First-principles data

| Compound | Space group | Case | Method | Remark | Lowest principal value of the elastic dipole (positive if it expands the crystal) (charge 0) [eV] | Middle principal value of the elastic dipole (positive if it expands the crystal) (charge 0) [eV] | Highest principal value of the elastic dipole (positive if it expands the crystal) (charge 0) [eV] |
|---|---|---|---|---|---|---|---|
| monoclinic HfO2 | P21/c | Si on Hf's site next to Ti on Hf's site, in its lowest form at each charge | DD-r2SCAN | not checked against measurements | -24.0 | -3.2 | 1.2 |